First-principles data

Os (P63/mmc) by r2SCAN+rVV10 => elastic Debye temperature 482.0 K [measured: Debye temperature = 500 K (low-temperature value)]
AlN by PBEsol => elastic Debye temperature 918.8 K [measured: Debye temperature = 950 K (wurtzite, 0 K, calorimetric)]
Na3Li3Sb2 (P-6m2) by PET-OMAD-S (machine-learned potential) => elastic Debye temperature 236.1 K
TiY3N4 (Pm-3m, no. 221) by PBE => elastic Debye temperature 666.7 K